Computed values

BiTa3S6 (space group P6322) | r2SCAN | shear modulus: 44 GPa | Young's modulus: 109 GPa
monoclinic HgSi2O5 (space group #14) | r2SCAN | shear modulus: 16 GPa | Young's modulus: 38 GPa
rhombohedral BiNF (space group #160) | r2SCAN+rVV10 | shear modulus: 45 GPa | Young's modulus: 120 GPa
rhombohedral LiSc2Ni2CuSn2 (space group #160) | r2SCAN | shear modulus: 55 GPa | Young's modulus: 142 GPa